optPBE-vdW run on monoclinic Hg4 S1 Se1 Te2 in C2 finished: ΔE_mix vs. I-42d Hg2SeTe and I-42d Hg2STe = 0.642 meV/atom